Simulation summary

molybdenum sulfoselenide (C2/m), two-dimensional (2D) nanosheet, 1L by PET-OMAD-S+D3(BJ) (machine-learned potential) -> formation energy -0.7 eV/atom
RuNi6Al7 (P4/mmm) by revPBE -> formation energy -0.6 eV/atom
CsKH2F4 (I422) by DFT-LDA -> formation energy -2.5 eV/atom
Al3GaAs2Sb2 (P3m1) by DFT (PBEsol) -> formation energy -0.2 eV/atom